At the BEEF-vdW (Quantum ESPRESSO) level, oxygen on a monolayer of Ir on Rh on Ir(111) shows an O adatom adsorption energy (1/4 ML) of -1.45 eV, an adsorption energy of oxygen on increasing the coverage from 1/4 to 1/2 ML of -1.19 eV, a differential O adsorption energy from 1/2 to 1 ML of -0.373 eV and an O–surface stretching frequency at 1/4 ML of 455 cm⁻¹.

At the BEEF-vdW (Quantum ESPRESSO) level, oxygen adsorbed on a single atomic layer of platinum on gold (111) subjected to -2% strain shows an O adatom adsorption energy (1/4 ML) of -1.30 eV, an adsorption energy of oxygen on increasing the coverage from 1/4 to 1/2 ML of -0.603 eV, a differential O adsorption energy from 1/2 to 1 ML of 0.635 eV, a ΔΦ at 1/4 ML of -0.10 eV and an O–surface stretching frequency at 1/4 ML of 417 cm⁻¹.

According to HSE06 (our DFT code), O/Ru(0001) at +1% strain has an O adatom adsorption energy (1/4 ML) of -2.86 eV and a ΔΦ at 1/4 ML of 0.40 eV.

At the r²SCAN (VASP, free layers: 2, k points: 12, layers: 4) level, O/Pd(111) at -2% strain shows an O adatom adsorption energy (1/4 ML) of -1.42 eV, an adsorption energy of oxygen on increasing the coverage from 1/4 to 1/2 ML of -0.559 eV, a differential O adsorption energy from 1/2 to 1 ML of 0.89 eV and an O–surface stretching frequency at 1/4 ML of 484 cm⁻¹.